Simulation summary

With collision-limit rate theory on PBE0-D3(BJ)//ωB97X-D3(BJ), we obtain for the gas-phase protolysis Ir(acac)(CO)2 + CH3CH(CH3)OH → Ir(CH3CH(CH3)O)(CO)2 + Hacac (Hacac: acetylacetone (enol), acac: acetylacetonate) (remark: the same calculation in ωB97M-V missed its lab check on rates; no saddle was found, and the real rate may be far lower) a base-10 logarithm of an upper limit to the limiting high-pressure rate constant k∞ in cm³ molecule⁻¹ s⁻¹ at 100 °C of -26.3, a base-10 logarithm of an upper limit to the limiting high-pressure rate constant k∞ in cm³ molecule⁻¹ s⁻¹ at 200 °C of -22.4, a base-10 logarithm of an upper limit to the limiting high-pressure rate constant k∞ in cm³ molecule⁻¹ s⁻¹ at 300 °C of -19.9 and a base-10 logarithm of an upper limit to the limiting high-pressure rate constant k∞ in cm³ molecule⁻¹ s⁻¹ at 400 °C of -18.1.
With collision-limit rate theory on ωB97M-V//ωB97X-D3(BJ), we obtain for the gas-phase ligand exchange TaH3I2 + BH3 → TaH4I + BH2I (remark: not checked against measurements; no saddle was found, and the real rate may be far lower; the pair may be trapped as a complex) a base-10 logarithm of an upper limit to the limiting high-pressure rate constant k∞ in cm³ molecule⁻¹ s⁻¹ at 100 °C of -24.5, a base-10 logarithm of an upper limit to the limiting high-pressure rate constant k∞ in cm³ molecule⁻¹ s⁻¹ at 200 °C of -21.1, a base-10 logarithm of an upper limit to the limiting high-pressure rate constant k∞ in cm³ molecule⁻¹ s⁻¹ at 300 °C of -18.8 and a base-10 logarithm of an upper limit to the limiting high-pressure rate constant k∞ in cm³ molecule⁻¹ s⁻¹ at 400 °C of -17.2.
With collision theory for hard spheres 5 Å across, we obtain for the gas-phase ligand exchange GaF3 + SnCl4 → GaClF2 + SnCl3F (remark: not checked against measurements; no saddle was found, and the real rate may be far lower; one step's saddle wasn't found in DFT) a base-10 logarithm of an upper limit to the limiting high-pressure rate constant k∞ in cm³ molecule⁻¹ s⁻¹ at 100 °C of -9.6, a base-10 logarithm of an upper limit to the limiting high-pressure rate constant k∞ in cm³ molecule⁻¹ s⁻¹ at 200 °C of -9.6, a base-10 logarithm of an upper limit to the limiting high-pressure rate constant k∞ in cm³ molecule⁻¹ s⁻¹ at 300 °C of -9.5 and a base-10 logarithm of an upper limit to the limiting high-pressure rate constant k∞ in cm³ molecule⁻¹ s⁻¹ at 400 °C of -9.5.
Calculations on Ta(CH3)F4 + Al(CH3)3 → Ta(CH3)2F3 + Al(CH3)2F (gas-phase ligand exchange) with collision theory for hard spheres 5 Å across (remark: not checked against measurements; no saddle was found, and the real rate may be far lower) yield a base-10 logarithm of an upper limit to the limiting high-pressure rate constant k∞ in cm³ molecule⁻¹ s⁻¹ at 100 °C of -9.5, a base-10 logarithm of an upper limit to the limiting high-pressure rate constant k∞ in cm³ molecule⁻¹ s⁻¹ at 200 °C of -9.5, a base-10 logarithm of an upper limit to the limiting high-pressure rate constant k∞ in cm³ molecule⁻¹ s⁻¹ at 300 °C of -9.4 and a base-10 logarithm of an upper limit to the limiting high-pressure rate constant k∞ in cm³ molecule⁻¹ s⁻¹ at 400 °C of -9.4.
With collision-limit rate theory on PW6B95-D3(BJ)//ωB97X-D3(BJ), we obtain for the gas-phase protolysis RhCl(PF3)2 + CH3CH(CH3)OH → Rh(CH3CH(CH3)O)(PF3)2 + HCl (remark: the same calculation in ωB97M-V missed its lab check on rates; no saddle was found, and the real rate may be far lower) a base-10 logarithm of an upper limit to the limiting high-pressure rate constant k∞ in cm³ molecule⁻¹ s⁻¹ at 100 °C of -22.3, a base-10 logarithm of an upper limit to the limiting high-pressure rate constant k∞ in cm³ molecule⁻¹ s⁻¹ at 200 °C of -20.1, a base-10 logarithm of an upper limit to the limiting high-pressure rate constant k∞ in cm³ molecule⁻¹ s⁻¹ at 300 °C of -18.6 and a base-10 logarithm of an upper limit to the limiting high-pressure rate constant k∞ in cm³ molecule⁻¹ s⁻¹ at 400 °C of -17.5.
Calculations on WH3Cl3 + BH3 → WH4Cl2 + BH2Cl (gas-phase ligand exchange) with collision-limit rate theory on r²SCAN-D4//ωB97X-D3(BJ) (remark: not checked against measurements; no saddle was found, and the real rate may be far lower; the path was sought to a higher form of the product, so it may be slower) yield a base-10 logarithm of an upper limit to the limiting high-pressure rate constant k∞ in cm³ molecule⁻¹ s⁻¹ at 100 °C of -9.9, a base-10 logarithm of an upper limit to the limiting high-pressure rate constant k∞ in cm³ molecule⁻¹ s⁻¹ at 200 °C of -9.6, a base-10 logarithm of an upper limit to the limiting high-pressure rate constant k∞ in cm³ molecule⁻¹ s⁻¹ at 300 °C of -9.4 and a base-10 logarithm of an upper limit to the limiting high-pressure rate constant k∞ in cm³ molecule⁻¹ s⁻¹ at 400 °C of -9.3.
With collision theory for hard spheres 5 Å across, we obtain for Mo(CH3)Cl3 + Al(CH3)3 → Mo(CH3)2Cl2 + Al(CH3)2Cl (gas-phase ligand exchange) (remark: not checked against measurements; no saddle was found, and the real rate may be far lower) a base-10 logarithm of an upper limit to the limiting high-pressure rate constant k∞ in cm³ molecule⁻¹ s⁻¹ at 100 °C of -9.5, a base-10 logarithm of an upper limit to the limiting high-pressure rate constant k∞ in cm³ molecule⁻¹ s⁻¹ at 200 °C of -9.5, a base-10 logarithm of an upper limit to the limiting high-pressure rate constant k∞ in cm³ molecule⁻¹ s⁻¹ at 300 °C of -9.4 and a base-10 logarithm of an upper limit to the limiting high-pressure rate constant k∞ in cm³ molecule⁻¹ s⁻¹ at 400 °C of -9.4.
Calculations on YCl3 + Zn(C2H5)2 → Y(C2H5)Cl2 + Zn(C2H5)Cl (gas-phase ligand exchange) with collision-limit rate theory on PW6B95-D3(BJ)//ωB97X-D3(BJ) (remark: not checked against measurements; no saddle was found, and the real rate may be far lower) yield a base-10 logarithm of an upper limit to the limiting high-pressure rate constant k∞ in cm³ molecule⁻¹ s⁻¹ at 100 °C of -17.4, a base-10 logarithm of an upper limit to the limiting high-pressure rate constant k∞ in cm³ molecule⁻¹ s⁻¹ at 200 °C of -15.6, a base-10 logarithm of an upper limit to the limiting high-pressure rate constant k∞ in cm³ molecule⁻¹ s⁻¹ at 300 °C of -14.4 and a base-10 logarithm of an upper limit to the limiting high-pressure rate constant k∞ in cm³ molecule⁻¹ s⁻¹ at 400 °C of -13.6.
Calculations on the gas-phase reaction TiH3F + H2 → TiH4 + HF with collision-limit rate theory on PBE0-D3(BJ)//ωB97X-D3(BJ) (remark: the same calculation in ωB97M-V missed its lab check on rates; no saddle was found, and the real rate may be far lower) yield a base-10 logarithm of an upper limit to the limiting high-pressure rate constant k∞ in cm³ molecule⁻¹ s⁻¹ at 100 °C of -41.1, a base-10 logarithm of an upper limit to the limiting high-pressure rate constant k∞ in cm³ molecule⁻¹ s⁻¹ at 200 °C of -34.3, a base-10 logarithm of an upper limit to the limiting high-pressure rate constant k∞ in cm³ molecule⁻¹ s⁻¹ at 300 °C of -29.8 and a base-10 logarithm of an upper limit to the limiting high-pressure rate constant k∞ in cm³ molecule⁻¹ s⁻¹ at 400 °C of -26.6.
With collision-limit rate theory on PBE0-D3(BJ)//ωB97X-D3(BJ), we obtain for the gas-phase ligand exchange via proton transfer ScBr3 + HN(CH3)2 → Sc(N(CH3)2)Br2 + HBr (remark: the same calculation in ωB97M-V missed its lab check on rates; no saddle was found, and the real rate may be far lower; the pair may be trapped as a complex) a base-10 logarithm of an upper limit to the limiting high-pressure rate constant k∞ in cm³ molecule⁻¹ s⁻¹ at 100 °C of -21.1, a base-10 logarithm of an upper limit to the limiting high-pressure rate constant k∞ in cm³ molecule⁻¹ s⁻¹ at 200 °C of -18.7, a base-10 logarithm of an upper limit to the limiting high-pressure rate constant k∞ in cm³ molecule⁻¹ s⁻¹ at 300 °C of -17.2 and a base-10 logarithm of an upper limit to the limiting high-pressure rate constant k∞ in cm³ molecule⁻¹ s⁻¹ at 400 °C of -16.1.
With collision theory for hard spheres 5 Å across, we obtain for the gas-phase oxidative addition Rh(hfac)(CO) + SiH2Cl2 -> RhH(SiHCl2)(hfac)(CO) (hfac = hexafluoroacetylacetonate) (hfac: hexafluoroacetylacetonate) (remark: not checked against measurements; no saddle was found, and the real rate may be far lower; may be far slower at low pressure; a second search found a slower path, over a saddle) a base-10 logarithm of an upper limit to the limiting high-pressure rate constant k∞ in cm³ molecule⁻¹ s⁻¹ at 100 °C of -9.6, a base-10 logarithm of an upper limit to the limiting high-pressure rate constant k∞ in cm³ molecule⁻¹ s⁻¹ at 200 °C of -9.5, a base-10 logarithm of an upper limit to the limiting high-pressure rate constant k∞ in cm³ molecule⁻¹ s⁻¹ at 300 °C of -9.5 and a base-10 logarithm of an upper limit to the limiting high-pressure rate constant k∞ in cm³ molecule⁻¹ s⁻¹ at 400 °C of -9.5.
Calculations on WH(O)2Cl + BH3 → WH2(O)2 + BH2Cl (gas-phase ligand exchange) with collision-limit rate theory on PBE0-D3(BJ)//ωB97X-D3(BJ) (remark: not checked against measurements; no saddle was found, and the real rate may be far lower; the pair may be trapped as a complex) yield a base-10 logarithm of an upper limit to the limiting high-pressure rate constant k∞ in cm³ molecule⁻¹ s⁻¹ at 100 °C of -16.3, a base-10 logarithm of an upper limit to the limiting high-pressure rate constant k∞ in cm³ molecule⁻¹ s⁻¹ at 200 °C of -14.7, a base-10 logarithm of an upper limit to the limiting high-pressure rate constant k∞ in cm³ molecule⁻¹ s⁻¹ at 300 °C of -13.7 and a base-10 logarithm of an upper limit to the limiting high-pressure rate constant k∞ in cm³ molecule⁻¹ s⁻¹ at 400 °C of -13.0.
Calculations on the gas-phase oxidative addition Ru(CO)3 + PH3 → RuH(PH2)(CO)3 with collision theory for hard spheres 5 Å across (remark: not checked against measurements; no saddle was found, and the real rate may be far lower; may be far slower at low pressure) yield a base-10 logarithm of an upper limit to the limiting high-pressure rate constant k∞ in cm³ molecule⁻¹ s⁻¹ at 100 °C of -9.4, a base-10 logarithm of an upper limit to the limiting high-pressure rate constant k∞ in cm³ molecule⁻¹ s⁻¹ at 200 °C of -9.3, a base-10 logarithm of an upper limit to the limiting high-pressure rate constant k∞ in cm³ molecule⁻¹ s⁻¹ at 300 °C of -9.3 and a base-10 logarithm of an upper limit to the limiting high-pressure rate constant k∞ in cm³ molecule⁻¹ s⁻¹ at 400 °C of -9.3.
With collision-limit rate theory on PW6B95-D3(BJ)//ωB97X-D3(BJ), we obtain for the gas-phase reaction In(CH3O)Cl2 + CH3OH → In(CH3O)2Cl + HCl (remark: the same calculation in ωB97M-V missed its lab check on rates; no saddle was found, and the real rate may be far lower) a base-10 logarithm of an upper limit to the limiting high-pressure rate constant k∞ in cm³ molecule⁻¹ s⁻¹ at 100 °C of -22.5, a base-10 logarithm of an upper limit to the limiting high-pressure rate constant k∞ in cm³ molecule⁻¹ s⁻¹ at 200 °C of -19.9, a base-10 logarithm of an upper limit to the limiting high-pressure rate constant k∞ in cm³ molecule⁻¹ s⁻¹ at 300 °C of -18.2 and a base-10 logarithm of an upper limit to the limiting high-pressure rate constant k∞ in cm³ molecule⁻¹ s⁻¹ at 400 °C of -17.0.
With collision-limit rate theory on r²SCAN-D4//ωB97X-D3(BJ), we obtain for the gas-phase ligand exchange Ni(CH2CHCH2)Cp + In(CH3)3 → Ni(CH3)Cp + In(CH2CHCH2)(CH3)2 (remark: not checked against measurements; no saddle was found, and the real rate may be far lower; one step's saddle wasn't found in DFT; needs a change of spin, so may be far slower; another path, which needs no crossing of spins, may set the rate) an upper bound on log10(k∞/cm³ molecule⁻¹ s⁻¹) on the triplet surface at 100 °C of -27.4, an upper bound on log10(k∞/cm³ molecule⁻¹ s⁻¹) on the triplet surface at 200 °C of -23.2, an upper bound on log10(k∞/cm³ molecule⁻¹ s⁻¹) on the triplet surface at 300 °C of -20.4 and an upper bound on log10(k∞/cm³ molecule⁻¹ s⁻¹) on the triplet surface at 400 °C of -18.5.
With collision-limit rate theory on PBE0-D3(BJ)//ωB97X-D3(BJ), we obtain for the gas-phase reaction Sn(NH2)3Cl + NH3 → Sn(NH2)4 + HCl (remark: the same calculation in ωB97M-V missed its lab check on rates; no saddle was found, and the real rate may be far lower) a base-10 logarithm of an upper limit to the limiting high-pressure rate constant k∞ in cm³ molecule⁻¹ s⁻¹ at 100 °C of -23.8, a base-10 logarithm of an upper limit to the limiting high-pressure rate constant k∞ in cm³ molecule⁻¹ s⁻¹ at 200 °C of -20.8, a base-10 logarithm of an upper limit to the limiting high-pressure rate constant k∞ in cm³ molecule⁻¹ s⁻¹ at 300 °C of -18.8 and a base-10 logarithm of an upper limit to the limiting high-pressure rate constant k∞ in cm³ molecule⁻¹ s⁻¹ at 400 °C of -17.3.
Calculations on the gas-phase reaction In(OH)2Cl + H2O → In(OH)3 + HCl with collision-limit rate theory on PW6B95-D3(BJ)//ωB97X-D3(BJ) (remark: the same calculation in ωB97M-V missed its lab check on rates; no saddle was found, and the real rate may be far lower) yield a base-10 logarithm of an upper limit to the limiting high-pressure rate constant k∞ in cm³ molecule⁻¹ s⁻¹ at 100 °C of -21.9, a base-10 logarithm of an upper limit to the limiting high-pressure rate constant k∞ in cm³ molecule⁻¹ s⁻¹ at 200 °C of -19.3, a base-10 logarithm of an upper limit to the limiting high-pressure rate constant k∞ in cm³ molecule⁻¹ s⁻¹ at 300 °C of -17.5 and a base-10 logarithm of an upper limit to the limiting high-pressure rate constant k∞ in cm³ molecule⁻¹ s⁻¹ at 400 °C of -16.3.
With collision theory for hard spheres 5 Å across, we obtain for the gas-phase reaction Ru(cyclo[CHCHCHCHN])(EtCp) + Si(O)(OSiH3)3 → Ru(cyclo[C(CHCH3)CHCHCHCH])(cyclo[CHCHCHCHN]) + Si(OH)(OSiH3)3 (second reactant: a molecular model of a non-bridging oxygen, which is an Si-O radical; surface modeled: silica) (remark: not checked against measurements; no saddle was found, and the real rate may be far lower) a base-10 logarithm of an upper limit to the limiting high-pressure rate constant k∞ in cm³ molecule⁻¹ s⁻¹ at 100 °C of -9.7, a base-10 logarithm of an upper limit to the limiting high-pressure rate constant k∞ in cm³ molecule⁻¹ s⁻¹ at 200 °C of -9.6, a base-10 logarithm of an upper limit to the limiting high-pressure rate constant k∞ in cm³ molecule⁻¹ s⁻¹ at 300 °C of -9.6 and a base-10 logarithm of an upper limit to the limiting high-pressure rate constant k∞ in cm³ molecule⁻¹ s⁻¹ at 400 °C of -9.5.
Calculations on the gas-phase abstraction MoHCp(CO)3 + NH2 → MoCp(CO)3 + NH3 with collision theory for hard spheres 5 Å across (remark: not checked against measurements; no saddle was found, and the real rate may be far lower; one step's saddle wasn't found in DFT) yield a base-10 logarithm of an upper limit to the limiting high-pressure rate constant k∞ in cm³ molecule⁻¹ s⁻¹ at 100 °C of -9.2, a base-10 logarithm of an upper limit to the limiting high-pressure rate constant k∞ in cm³ molecule⁻¹ s⁻¹ at 200 °C of -9.2, a base-10 logarithm of an upper limit to the limiting high-pressure rate constant k∞ in cm³ molecule⁻¹ s⁻¹ at 300 °C of -9.2 and a base-10 logarithm of an upper limit to the limiting high-pressure rate constant k∞ in cm³ molecule⁻¹ s⁻¹ at 400 °C of -9.1.